Relaxed structures from a DFT study of the As vacancy at the perfect screw dislocation in GaAs (F-43m)

They can include metastable forms and reference structures, such as a clean host or a free molecule. Learned potentials proposed many of the starting structures, and made any amorphous part.

The defect in the dipole's cell (As287Ga288, charge -2, net moment 1 μB), relaxed in r2SCAN:
575
Lattice="21.2493 -19.6576 2.0034 20.655 19.6576 -2.0062 0 0 16.0337" pbc="T T T"
Ga 30.109 10.223 -0.963
As 13.831 9.375 -0.79
As 27.787 9.429 -0.758
Ga 13.837 6.916 -0.698
As 25.487 6.151 -0.558
Ga 16.15 10.195 -0.618
Ga 23.133 10.248 -0.566
As 16.139 12.65 -0.6
Ga 25.432 13.546 -0.593
As 18.52 6.12 -0.507
Ga 20.835 6.955 -0.484
As 20.816 9.412 -0.533
As 23.115 12.708 -0.51
Ga 18.452 13.48 -0.491
Ga 18.556 3.667 -0.356
As 18.424 15.934 -0.354
Ga 20.725 16.779 -0.307
As 20.636 19.229 -0.051
Ga 40.679 0.392 0.002
Ga 5.78 0.478 0.111
As 25.709 -3.662 0.383
Ga 14.125 -2.955 0.384
Ga 30.077 0.494 0.443
As 5.684 2.918 0.383
Ga 28.028 -2.808 0.459
Ga 35.953 3.607 0.457
Ga 8.001 3.695 0.617
As 11.855 -3.884 0.696
As 33.662 2.743 0.653
As 8.008 6.161 0.727
As 30.407 -6.932 0.815
Ga 11.81 -6.301 0.778
Ga 31.286 6.967 0.936
As 10.335 9.405 0.965
As 31.29 9.424 1.002
As 9.459 -6.975 1.124
Ga 10.328 6.946 1.052
Ga 32.714 -6.102 1.152
As 32.696 -3.632 1.205
As 28.945 6.253 1.242
Ga 12.667 10.185 1.182
As 12.733 2.786 1.328
Ga 28.967 3.829 1.324
Ga 26.628 10.257 1.291
As 15.019 6.101 1.358
As 17.323 9.381 1.407
As 24.306 9.436 1.422
As 26.62 12.725 1.362
Ga 14.979 13.452 1.403
Ga 7.037 -2.773 1.529
Ga 15.038 3.641 1.516
As 22.007 6.143 1.529
Ga 17.338 6.925 1.469
Ga 24.325 6.976 1.454
Ga 19.639 10.214 1.469
As 19.619 12.67 1.511
Ga 21.931 13.507 1.517
As 4.737 -3.649 1.583
Ga 35.022 -2.912 1.553
As 26.68 2.894 1.611
As 10.717 -0.567 1.665
As 19.73 2.846 1.687
Ga 22.041 3.685 1.676
As 21.89 15.961 1.672
As 34.922 -0.471 1.921
Ga 12.954 0.371 1.921
Ga 26.634 0.423 1.946
As 17.523 -0.451 2.028
As 24.36 -0.404 2.01
Ga 2.263 0.428 1.997
Ga 19.825 0.399 1.977
Ga 37.225 0.372 2.002
As 6.951 -0.337 2.096
As 19.993 -16.815 2.295
Ga 22.295 -15.963 2.309
As 22.204 -3.695 2.288
Ga 17.576 -2.904 2.276
Ga 24.513 -2.845 2.324
As 22.278 -13.507 2.446
As 19.923 -6.991 2.442
Ga 22.234 -6.147 2.441
As 15.273 -3.75 2.406
As 37.169 2.814 2.399
Ga 4.525 3.724 2.405
Ga 17.618 -12.748 2.501
Ga 24.589 -12.667 2.515
As 17.618 -10.287 2.549
As 24.591 -10.209 2.543
Ga 19.931 -9.448 2.493
Ga 15.281 -6.205 2.543
As 15.307 -13.582 2.609
As 26.912 -6.907 2.594
As 29.269 -3.622 2.593
Ga 10.613 -2.915 2.616
Ga 26.905 -9.359 2.67
As 9.174 3.01 2.719
Ga 12.966 -9.476 2.772
As 12.97 -7.024 2.78
Ga 29.244 -6.086 2.763
Ga 32.488 3.642 2.765
As 32.477 6.111 2.864
Ga 30.017 0.627 2.959
Ga 9.072 0.605 3.067
As 11.524 6.108 3.127
Ga 30.114 10.25 3.057
As 33.918 -7.028 3.151
Ga 8.29 -6.106 3.192
Ga 11.525 3.642 3.225
As 13.832 9.377 3.243
Ga 31.586 -2.898 3.277
As 30.14 3.031 3.298
Ga 13.844 6.92 3.324
Ga 27.791 7.007 3.298
As 27.787 9.463 3.283
As 8.314 -3.633 3.363
Ga 16.154 10.188 3.397
Ga 23.13 10.238 3.443
As 16.142 12.64 3.425
Ga 25.429 13.532 3.41
As 36.223 -3.757 3.532
As 18.513 6.11 3.501
As 25.479 6.176 3.465
Ga 20.831 6.947 3.523
As 20.813 9.404 3.474
As 23.113 12.697 3.495
Ga 18.452 13.479 3.526
Ga 3.536 -2.844 3.647
As 16.229 2.815 3.586
Ga 25.512 3.717 3.595
Ga 38.518 -2.91 3.679
As 23.204 2.879 3.709
Ga 18.548 3.653 3.656
As 18.418 15.933 3.675
Ga 20.717 16.782 3.714
As 38.464 -0.459 3.941
As 27.92 -0.331 3.946
As 3.37 -0.403 3.989
As 20.981 -0.426 4.014
Ga 16.287 0.375 3.974
Ga 23.266 0.43 4
Ga 33.914 0.365 4.049
Ga 40.747 0.393 4.001
As 20.622 19.23 4.003
As 13.953 -0.479 4.074
Ga 5.64 0.433 4.075
As 23.472 -16.779 4.288
Ga 18.818 -16.005 4.336
As 18.741 -3.727 4.294
Ga 21.043 -2.877 4.263
As 31.685 -0.577 4.273
Ga 18.762 -6.182 4.441
As 25.702 -3.642 4.386
Ga 14.084 -2.924 4.393
Ga 28.014 -2.772 4.449
As 5.702 2.901 4.395
As 18.799 -13.546 4.482
As 25.757 -13.48 4.525
Ga 21.108 -12.703 4.461
As 21.103 -10.245 4.499
Ga 23.417 -9.403 4.531
As 16.454 -7.022 4.532
As 23.411 -6.946 4.47
Ga 35.983 3.621 4.471
Ga 16.456 -9.478 4.571
Ga 25.728 -6.098 4.553
Ga 14.143 -12.763 4.658
Ga 28.071 -12.656 4.693
As 14.146 -10.308 4.725
As 28.074 -10.206 4.696
As 11.748 -3.659 4.683
As 33.685 2.779 4.666
Ga 7.992 3.829 4.677
As 30.41 -6.969 4.828
Ga 11.76 -6.146 4.781
As 7.984 6.25 4.751
Ga 30.401 -9.42 4.918
Ga 31.29 6.933 4.933
As 10.336 9.408 4.976
As 31.29 9.399 5.002
As 9.451 -6.942 5.146
Ga 10.331 6.955 5.059
Ga 32.766 -6.295 5.152
As 32.81 -3.886 5.196
Ga 12.664 10.184 5.227
As 28.968 6.163 5.265
Ga 26.613 10.27 5.318
As 12.726 2.736 5.369
Ga 28.985 3.695 5.388
As 15.015 6.079 5.375
As 17.324 9.372 5.42
As 24.298 9.436 5.439
As 26.603 12.728 5.383
Ga 14.974 13.441 5.426
Ga 7.056 -2.815 5.503
Ga 15.036 3.613 5.538
As 22 6.146 5.544
Ga 17.335 6.914 5.481
Ga 24.315 6.976 5.479
Ga 19.642 10.209 5.478
As 19.628 12.666 5.52
Ga 21.941 13.509 5.524
As 4.744 -3.668 5.583
Ga 35.075 -2.962 5.553
As 26.667 2.912 5.621
Ga 9.036 0.552 5.675
As 19.729 2.846 5.699
Ga 22.039 3.69 5.693
As 21.907 15.965 5.677
As 35.144 -0.519 5.923
Ga 26.783 0.47 5.94
As 17.523 -0.458 5.984
As 6.825 -0.393 6.026
As 24.468 -0.385 6.023
Ga 19.816 0.397 5.973
Ga 37.378 0.361 6.013
Ga 12.859 0.331 6.136
Ga 2.261 0.427 6.056
As 20.004 -16.816 6.302
Ga 22.301 -15.968 6.314
As 22.21 -3.686 6.301
Ga 17.57 -2.908 6.274
Ga 24.516 -2.832 6.336
As 15.268 -3.759 6.388
As 37.192 2.798 6.404
Ga 4.52 3.721 6.39
As 22.282 -13.512 6.454
Ga 17.625 -12.741 6.513
Ga 24.592 -12.669 6.525
Ga 19.934 -9.442 6.506
As 19.927 -6.985 6.455
Ga 15.279 -6.214 6.539
Ga 22.239 -6.141 6.452
As 15.315 -13.573 6.626
As 17.622 -10.281 6.563
As 24.585 -10.215 6.55
As 26.897 -6.935 6.593
As 29.221 -3.655 6.571
Ga 12.961 -9.484 6.746
Ga 26.904 -9.389 6.671
As 12.961 -7.027 6.728
As 9.169 2.868 6.652
Ga 29.217 -6.108 6.756
Ga 10.61 -3.014 6.831
As 31.69 -0.621 6.835
Ga 32.453 3.615 6.819
As 32.466 6.09 6.873
Ga 31.583 -3.039 7.089
As 10.7 -0.588 7.085
As 11.507 6.106 7.132
Ga 30.108 10.227 7.059
As 33.908 -7.03 7.225
Ga 8.267 -6.109 7.217
Ga 11.481 3.644 7.202
As 30.157 2.824 7.344
Ga 13.839 6.903 7.335
Ga 27.799 6.979 7.294
As 13.835 9.358 7.261
As 27.786 9.438 7.285
As 8.27 -3.651 7.405
Ga 16.154 10.182 7.41
As 16.146 12.634 7.439
Ga 25.431 13.548 7.429
As 18.519 6.12 7.514
As 25.483 6.161 7.478
Ga 20.833 6.956 7.538
As 20.815 9.412 7.487
Ga 23.131 10.25 7.456
As 23.115 12.708 7.51
Ga 18.456 13.473 7.533
As 36.202 -3.772 7.575
As 16.251 2.818 7.605
Ga 25.525 3.701 7.642
Ga 38.493 -2.913 7.707
Ga 3.555 -2.837 7.65
As 23.209 2.874 7.721
Ga 18.556 3.667 7.666
As 18.426 15.924 7.68
Ga 20.724 16.774 7.717
Ga 33.819 0.262 7.877
As 38.407 -0.472 8.036
As 3.478 -0.391 8.008
As 20.985 -0.419 8.021
As 27.868 -0.388 8.031
Ga 16.441 0.381 7.979
Ga 23.304 0.423 8.003
As 20.642 19.223 7.991
As 14.195 -0.503 8.062
Ga 40.692 0.385 8.053
Ga 5.78 0.478 8.132
As 23.463 -16.778 8.306
Ga 18.827 -16.002 8.346
As 18.733 -3.72 8.302
Ga 21.041 -2.87 8.274
Ga 30.128 0.489 8.341
As 25.689 -3.663 8.386
Ga 14.126 -2.955 8.403
As 5.684 2.919 8.403
As 18.804 -13.547 8.49
As 25.757 -13.481 8.539
Ga 21.11 -12.705 8.467
As 21.104 -10.249 8.508
Ga 23.415 -9.408 8.54
As 16.442 -7.016 8.543
As 23.407 -6.954 8.479
Ga 18.755 -6.177 8.45
Ga 28.003 -2.824 8.479
Ga 35.96 3.585 8.467
Ga 16.445 -9.476 8.582
Ga 25.721 -6.113 8.557
Ga 8 3.697 8.635
Ga 14.13 -12.757 8.671
Ga 28.064 -12.637 8.737
As 14.125 -10.289 8.732
As 28.069 -10.191 8.722
As 11.855 -3.883 8.714
As 33.675 2.697 8.659
As 8.007 6.163 8.746
As 30.391 -6.959 8.826
Ga 11.811 -6.3 8.797
Ga 30.402 -9.413 8.928
Ga 31.291 6.938 8.941
As 10.33 9.411 8.986
As 31.29 9.402 9.011
As 9.459 -6.972 9.144
Ga 10.328 6.951 9.072
Ga 32.698 -6.153 9.167
As 32.667 -3.694 9.219
Ga 12.655 10.211 9.215
As 12.732 2.787 9.347
As 28.975 6.163 9.268
Ga 26.625 10.263 9.322
Ga 29.035 3.707 9.377
As 15.019 6.098 9.387
As 17.325 9.379 9.434
As 24.304 9.44 9.445
As 26.619 12.729 9.386
Ga 14.967 13.471 9.422
Ga 34.991 -2.918 9.548
Ga 7.038 -2.771 9.548
Ga 15.037 3.639 9.539
Ga 17.338 6.924 9.492
Ga 24.321 6.98 9.484
Ga 19.64 10.214 9.49
As 19.622 12.668 9.534
Ga 21.932 13.507 9.537
As 4.738 -3.648 9.604
As 26.712 2.872 9.637
As 22.004 6.144 9.551
As 10.716 -0.567 9.681
As 19.73 2.845 9.708
Ga 22.04 3.687 9.703
As 21.894 15.96 9.693
Ga 12.951 0.372 9.939
As 17.522 -0.453 10.049
As 34.752 -0.524 10
Ga 37.093 0.325 10.042
Ga 2.265 0.429 10.025
Ga 19.824 0.397 10.003
As 24.472 -0.393 10.058
As 6.955 -0.335 10.115
Ga 26.8 0.408 10.056
As 19.987 -16.821 10.324
Ga 22.29 -15.967 10.332
As 22.216 -3.69 10.307
Ga 17.578 -2.906 10.295
As 15.274 -3.753 10.424
Ga 24.528 -2.84 10.351
As 37.125 2.781 10.431
Ga 4.526 3.728 10.425
As 22.273 -13.512 10.466
Ga 17.615 -12.756 10.519
Ga 24.584 -12.672 10.534
Ga 19.929 -9.449 10.512
As 19.925 -6.991 10.46
Ga 22.238 -6.144 10.461
As 15.305 -13.599 10.623
As 17.617 -10.293 10.567
As 24.583 -10.215 10.56
As 26.894 -6.918 10.605
Ga 15.28 -6.209 10.561
As 29.191 -3.651 10.571
Ga 10.612 -2.914 10.634
Ga 26.896 -9.367 10.686
As 9.176 3.014 10.737
Ga 12.964 -9.487 10.787
As 12.969 -7.033 10.797
Ga 29.223 -6.103 10.768
Ga 32.456 3.627 10.807
Ga 30.786 0.107 10.883
As 32.471 6.095 10.873
Ga 31.426 -2.605 11.071
Ga 9.075 0.608 11.085
As 11.523 6.116 11.145
Ga 30.114 10.236 11.067
As 33.898 -6.992 11.189
Ga 8.289 -6.105 11.211
Ga 11.526 3.648 11.243
As 30.218 2.696 11.268
Ga 13.84 6.934 11.344
Ga 27.812 6.966 11.305
As 13.827 9.397 11.264
As 27.794 9.433 11.293
As 8.315 -3.632 11.382
Ga 16.15 10.203 11.416
As 16.133 12.656 11.443
Ga 25.428 13.538 11.428
As 18.512 6.109 11.52
As 25.488 6.163 11.479
Ga 20.828 6.949 11.542
As 20.813 9.406 11.493
Ga 23.129 10.242 11.462
As 23.114 12.699 11.514
Ga 18.446 13.485 11.542
As 36.185 -3.742 11.552
As 16.228 2.811 11.604
Ga 25.532 3.702 11.613
Ga 38.485 -2.913 11.697
Ga 3.538 -2.841 11.666
As 23.216 2.872 11.723
Ga 18.544 3.653 11.673
As 18.41 15.938 11.686
Ga 20.711 16.783 11.727
As 38.404 -0.464 11.96
As 3.38 -0.401 12.009
As 21 -0.427 12.026
As 28.231 -0.341 11.993
Ga 16.279 0.372 11.989
Ga 23.297 0.419 12.012
Ga 40.7 0.388 12.019
As 20.616 19.232 12.004
As 13.947 -0.482 12.09
Ga 5.648 0.437 12.094
Ga 33.257 0.359 12.142
As 23.472 -16.778 12.309
As 18.746 -3.729 12.312
Ga 21.051 -2.878 12.282
Ga 18.782 -16.027 12.361
As 25.713 -3.646 12.408
Ga 14.081 -2.928 12.409
As 5.707 2.906 12.412
As 18.784 -13.562 12.502
As 25.76 -13.475 12.544
Ga 21.096 -12.713 12.479
As 21.098 -10.252 12.518
Ga 23.413 -9.406 12.549
As 16.453 -7.026 12.549
As 23.413 -6.948 12.489
Ga 18.763 -6.184 12.459
Ga 28.022 -2.758 12.477
Ga 35.927 3.597 12.506
Ga 16.452 -9.484 12.588
Ga 25.731 -6.099 12.573
Ga 14.138 -12.78 12.676
Ga 28.074 -12.644 12.711
As 14.143 -10.321 12.74
As 28.079 -10.191 12.712
As 11.746 -3.664 12.7
Ga 7.996 3.838 12.694
As 30.402 -6.929 12.836
Ga 11.759 -6.152 12.797
As 33.604 2.812 12.754
As 7.989 6.261 12.768
Ga 30.404 -9.386 12.934
Ga 31.284 6.919 12.945
As 10.336 9.435 12.989
As 31.287 9.388 13.014
Ga 32.714 -6.092 13.118
As 32.692 -3.634 13.112
Ga 10.335 6.976 13.074
As 9.451 -6.953 13.159
As 28.989 6.073 13.247
Ga 12.649 10.26 13.219
Ga 29.045 3.567 13.345
Ga 26.616 10.267 13.318
As 12.726 2.737 13.384
As 15.016 6.079 13.386
As 17.324 9.377 13.433
As 26.604 12.725 13.393
Ga 14.955 13.493 13.429
Ga 34.998 -2.869 13.539
Ga 7.058 -2.814 13.52
Ga 17.334 6.919 13.496
Ga 24.317 6.972 13.485
As 24.301 9.433 13.45
Ga 19.64 10.213 13.494
As 19.627 12.67 13.534
Ga 21.939 13.511 13.54
As 4.745 -3.664 13.601
As 26.693 2.871 13.619
Ga 15.036 3.614 13.553
As 22 6.145 13.555
Ga 9.041 0.556 13.692
As 19.728 2.845 13.709
Ga 22.039 3.688 13.697
As 21.906 15.968 13.689
As 34.927 -0.434 13.873
Ga 26.871 0.42 13.896
As 17.517 -0.461 13.992
As 6.831 -0.391 14.043
As 24.514 -0.392 14.021
Ga 19.808 0.394 13.971
Ga 37.223 0.362 13.984
Ga 2.258 0.43 14.065
Ga 12.858 0.331 14.152
As 19.987 -16.82 14.322
Ga 22.29 -15.971 14.331
As 22.219 -3.688 14.321
Ga 17.568 -2.911 14.288
As 15.266 -3.762 14.403
Ga 24.53 -2.834 14.354
As 37.164 2.8 14.427
Ga 4.522 3.726 14.405
As 22.279 -13.513 14.47
Ga 17.608 -12.751 14.531
Ga 24.591 -12.665 14.541
Ga 19.929 -9.447 14.523
As 19.927 -6.988 14.473
Ga 22.241 -6.143 14.471
As 15.296 -13.588 14.648
As 17.616 -10.288 14.58
As 24.59 -10.21 14.567
As 26.911 -6.919 14.615
Ga 15.276 -6.218 14.554
As 29.257 -3.617 14.592
Ga 26.91 -9.374 14.689
As 12.959 -7.032 14.743
As 9.172 2.873 14.667
Ga 12.957 -9.491 14.76
Ga 29.231 -6.066 14.78
Ga 10.61 -3.015 14.846
As 31.647 -0.388 14.91
Ga 32.406 3.661 14.861
As 32.451 6.125 14.911
Ga 31.582 -2.789 15.111
As 10.701 -0.588 15.103
As 11.509 6.112 15.143
As 33.876 -6.93 15.194
Ga 8.268 -6.113 15.23
Ga 11.483 3.648 15.215
Ga 27.803 6.968 15.259
As 8.271 -3.654 15.42
As 30.122 2.841 15.418
As 36.173 -3.714 15.556
As 16.252 2.817 15.618
Ga 25.527 3.689 15.625
Ga 38.479 -2.899 15.709
Ga 3.555 -2.834 15.665
As 23.205 2.873 15.721
As 38.383 -0.452 15.983
As 3.477 -0.389 16.018
As 20.967 -0.423 16.014
Ga 33.713 0.296 15.964
Ga 16.442 0.38 15.991
Ga 23.278 0.421 15.967
As 14.197 -0.504 16.077
As 27.835 -0.388 16.051
As 23.465 -16.775 16.318
As 18.729 -3.721 16.317
Ga 21.036 -2.873 16.284
Ga 18.806 -16.006 16.362
As 18.797 -13.549 16.505
Ga 21.105 -12.707 16.483
As 21.104 -10.25 16.524
As 23.412 -6.954 16.497
Ga 18.753 -6.178 16.465
As 25.761 -13.475 16.554
Ga 16.444 -9.474 16.598
Ga 23.417 -9.407 16.557
As 16.441 -7.015 16.559
Ga 25.728 -6.11 16.579
Ga 14.121 -12.75 16.692
As 28.077 -10.179 16.738
Ga 28.069 -12.628 16.754
As 14.124 -10.283 16.75
Ga 30.408 -9.391 16.948
